We ran HSE06 hybrid DFT on Ca4Cd2AsPSb2 [Cm] (remark: doubtful: it includes the strain energy of another functional's geometry) and found that its mixing energy relative to Ca2CdAsSb and Ca2CdPSb in the Cmc21 structure is 0.955 meV per atom.